Computed values

Task: estimate the GGA-PBEsol result for caesium silver bismuth chloride double perovskite (Fm-3m, No. 225) (-2.25% isotropic strain within the (001) plane).
Answer: conduction-band effective mass 0.37 mₑ

Task: estimate the HSE06 hybrid DFT result for tetragonal Ca3HfTiO7 (I4mm, No. 107) (at 4 GPa).
Answer: theoretical direct band gap 3.732 eV

Q: What does r2SCAN meta-GGA give for orthorhombic TaRh2 (Cmcm, No. 63)?
A: The volume per atom is 15.0 Å³ per atom.

Task: estimate the GGA-PBEsol result for orthorhombic NbCo4B2 (Cmmm, No. 65) (moments aligned ferromagnetically).
Answer: total magnetic moment per atom 0.33 μ_B/atom

When Br2 (solid, Cmce) is measured, the density is 4.05 g/cm³.
Task: estimate the rev-vdW-DF2 result for tetragonal elemental bromine (Br) (I4/mmm, No. 139).
Answer: a-axis lattice constant 2.857 Å, crystal density 4.683 g/cm3 and mean NN distance 2.857 Å

Task: estimate the GGA-PBEsol result for Ru3Co2Rh3 (Pmm2).
Answer: volume per atom 12.7 Å³ per atom

Task: estimate the SCAN result for TaNbW4Mo2 (P-4m2) (remark: doubtful: it includes the strain energy of another functional's geometry).
Answer: ΔH_f -0.08 eV per atom

Task: estimate the GGA-PBEsol result for cubic In6Al2O (Fm-3m, No. 225).
Answer: bulk modulus K 49 GPa

Task: estimate the OFR2 result for cubic WNi7 (Fm-3m, No. 225) (remark: doubtful: it includes the strain energy of another functional's geometry).
Answer: ΔH_f 0.02 eV per atom

Q: What does r2SCAN meta-GGA give for hexagonal SrLiSn (P-6m2, No. 187)?
A: The density of states within about 0.2 eV of the Fermi energy is 0.241 states/eV per atom.

Task: estimate the HSE06 hybrid DFT result for tetragonal Ba4Zr3S10 (I4/mmm, No. 139) (under uniaxial strain of +3% in the [110] direction).
Answer: average transverse strain -0.835 %

Task: estimate the GGA-PBEsol result for monoclinic LaAlCl6 (C2, No. 5) (remark: doubtful).
Answer: conduction-band effective mass 4.01 mₑ